Within r2SCAN, Ga3Rh2Ba2 (space group C2/m) is found to have a NN Rh–Ga separation of 2.53 Å and a NN Ba–Rh separation of 3.09 Å.